According to r²SCAN, CaAlBO4 in P1 has a density ρ of 3.12 g/cc, an E_compound − E_competing phases of 57 meV/atom and a cohesive energy of 6.41 eV/atom. At the r²SCAN level, LaPdGe in C2/m shows a ΔHf of -0.9 eV/atom. According to r²SCAN, Hf10Mo3Si in P63/mmc has a volume of 20 Å3/atom. At the PBE level, LiB6S3 in R-3 shows a modulus of rigidity of 44 GPa and a Young's modulus E of 113 GPa. According to PBE, Cu2MnAl-type Ti2FeAl has a net magnetic moment μ of 0.0 μB/atom. According to HSEsol, K2SrBr4 in I-42d has a volume of 31 Å3/atom. According to r2SCAN+rVV10, TlI in P63/mmc has a density ρ of 6.55 g/cc, an E_compound − E_competing phases of 30 meV/atom and a cohesive energy of 2.60 eV/atom. As measured, TlI (Cmcm) has a cohesive energy of 2.1 eV per atom. As measured, TlI (phase not stated) has a density of 7.1 g/cm³ (one of two forms listed, form not named). According to r²SCAN, RuNbO4 in Pc has a density ρ of 6.41 g/cc and a cohesive energy of 6.13 eV/atom. At the PBE+U level, Cr2TiNbO8 in Imm2 shows a largest site-resolved magnetic moment of 2.33 Bohr magnetons, a μ0M of 0.45 T and an energetic preference for ferromagnetism over the lowest-lying alternative ordering of 7 meV per magnetic atom. At the HSE06 level, KBF4 in P-3m1 shows a calculated Eg^dir of 10.35 eV. At the r²SCAN level, Ni2PtAl3 in P4/mmm shows a density ρ of 8.62 g/cc, an E_compound − E_competing phases of 48 meV/atom, a cohesive energy of 5.07 eV/atom and an electronic density of states at the Fermi level N(EF) of 0.36 per eV per atom. At the r²SCAN level, KPdCrF6 in F-43m shows a density ρ of 3.85 g/cc, an E_compound − E_competing phases of 29 meV/atom and a cohesive energy of 4.06 eV/atom.